According to r²SCAN, a Zn atom (bonded to 4 O; 3.59 Å from the defect) at interstitial H (charge -1; as H on metal; nearest metals Zn at 1.7 Å, Zn at 1.7 Å, Zn at 2.2 Å, Zn at 2.8 Å and Zn at 3.4 Å) in amorphous Ga-Zn oxide (Ga:Zn = 1:5) (remark: not checked against measurements; a learned potential made the glass; usually not the lowest form at this charge; without the cell's charged background, about 0.2 eV higher per unit of positive charge; with the core hole its sign may differ) has an initial-state Zn 1s binding-energy shift (relative to its element's mean in the defect-free film) of -0.52 eV and an initial-state Zn 1s binding-energy shift (relative to the same atom without the defect) of -0.27 eV.

At the r²SCAN level, a Zn atom (bonded to 3 O; to 4 O without the defect; 2.47 Å from the defect) at an O vacancy (charge +2; the missing O was bonded to 1 In and 3 Zn; nearest metals Zn at 1.8 Å, In at 2.5 Å, Zn at 2.5 Å, Zn at 2.6 Å and In at 3.3 Å) in amorphous In-Zn oxide (In:Zn = 1:2) (remark: not checked against measurements; a learned potential made the glass; includes a lasting rearrangement of the glass; without the cell's charged background, about 0.2 eV higher per unit of positive charge; with the core hole its sign may differ) shows an initial-state Zn 1s binding-energy shift (relative to its element's mean in the defect-free film) of 0.92 eV and an initial-state Zn 1s binding-energy shift (relative to the same atom without the defect) of 0.65 eV.